rhombohedral Hf$_{2}$IrAl$_{3}$ (R-3m, rhombohedral), neutral hafnium-on-iridium antisite defect, 24-atom cell, μ$_{i}$ = μ$_{i}$(pure element)
functional: PBEsol
energy of formation: 2.79 eV

rhombohedral La$_{3}$LuO$_{6}$ (R-3, rhombohedral), neutral oxygen-site vacancy (site 2 of 2), 40-atom cell, μ$_{i}$ = μ$_{i}$(pure element)
functional: r²SCAN
energy of formation: 6.91 eV

trigonal Sc$_{3}$Au$_{2}$CuZn$_{3}$ (P31m, trigonal), neutral scandium-on-gold antisite defect, 27-atom cell, μ$_{i}$ = μ$_{i}$(pure element)
functional: BLYP
remark: doubtful: it includes the strain energy of another functional's geometry
energy of formation: 2.75 eV

Ti4NbMo3C4 (R3m), neutral Ti-on-Mo antisite, 24-atom cell, from the pure elements
functional: r²SCAN
energy of formation: -1.09 eV

trigonal Zr$_{6}$NO (P-31c, trigonal), neutral zirconium-site vacancy, 32-atom cell, μ$_{i}$ = μ$_{i}$(pure element)
functional: HSE06
remark: doubtful: it includes the strain energy of another functional's geometry
energy of formation: 3.63 eV

tetragonal Pt$_{5}$AlSi (P4/mmm, tetragonal), neutral platinum-site vacancy (12-fold site), 28-atom cell, μ$_{i}$ = μ$_{i}$(pure element)
functional: PBEsol
remark: doubtful
energy of formation: 1.29 eV

tetragonal LaPdGaN (P4/nmm, tetragonal), neutral lanthanum-site vacancy, 32-atom cell, μ$_{i}$ = μ$_{i}$(pure element)
functional: PET-OMAD-S (machine-learned potential)
energy of formation: 4.07 eV

trigonal Ta$_{2}$CN (P-3m1, trigonal), neutral tantalum-site vacancy (next to 3 C and 3 N), 32-atom cell, μ$_{i}$ = μ$_{i}$(pure element)
functional: SCAN
remark: doubtful: it includes the strain energy of another functional's geometry
energy of formation: 2.95 eV

tetragonal La$_{2}$CrIr$_{3}$P$_{4}$ (P-4m2, tetragonal), neutral lanthanum-site vacancy, 30-atom cell, μ$_{i}$ = μ$_{i}$(pure element)
functional: HSE06
remark: not the ground state; doubtful: it includes the strain energy of another functional's geometry
energy of formation: 5.53 eV

tetragonal V$_{3}$Te$_{2}$ (I4/mmm, tetragonal), neutral tellurium-site vacancy, Te-rich case, periodic cell with 25 atoms
functional: vdW-DF2
remark: doubtful: it includes the strain energy of another functional's geometry
energy of formation: -0.83 eV

Be17Zr2 (R-3m), neutral Be vacancy (10-fold site), 38-atom cell, Be-rich
functional: PBEsol
energy of formation: 2.01 eV

tetragonal Ir$_{3}$Cu (P4/mmm, tetragonal), neutral copper-on-iridium antisite defect (next to 12 Ir), Cu-rich case, periodic cell with 32 atoms
functional: mBEEF
remark: doubtful: it includes the strain energy of another functional's geometry
energy of formation: 1.17 eV